Calculated properties

When MoF6 adsorbed on a full inhibitor layer of butanethiol (bound by BuSH → C4H9S* + ½ H2; 6.1 per nm²), less one molecule per cell, on W (110), bare (1.48 nm² cell) is calculated with transition-state theory on optB88-vdW//r2SCAN+rVV10 (remark: not checked against measurements; the inhibitors move aside, over an unknown barrier; the reference layer relaxed to a lower form; with estimated vibrations), the activation energy of non-dissociative desorption at 400 °C (Arrhenius) is 2.75 eV, the common logarithm of k_des in s⁻¹ for the molecularly adsorbed species leaving intact at 250 °C is -10.0, the common logarithm of k_des in s⁻¹ for the molecularly adsorbed species leaving intact at 400 °C is -4.0 and the common logarithm of k_des in s⁻¹ for the molecularly adsorbed species leaving intact at 550 °C is -0.3.
We ran transition-state theory on rev-vdW-DF2//r2SCAN+rVV10 on the reaction O-H* + MoO2Cl2 → O-MoO2Cl* + HCl at a full inhibitor layer of (dimethylamino)dimethyl(3,3,3-trifluoropropyl)silane (bound by SiMe2(C2H4CF3)(NMe2) + H* → SiC5H10F3* + C2H7N; 2.1 per nm²), less one molecule per cell, on amorphous SiO2 with 4.1 OH per nm² (1.45 nm² cell, gas at 10 Pa) (remark: not checked against measurements; one patch of a glass that a learned potential made; the slab has a lower form; with estimated vibrations) and found that its Arrhenius activation energy of the reaction from the adsorbed state at 400 °C is 0.85 eV, its log10(k/s⁻¹) from the adsorbed state at 400 °C is 6.9, its base-10 logarithm of the reverse rate coefficient in s⁻¹ at 400 °C is 11.3 and its log10 of the reaction probability at 400 °C is -7.3.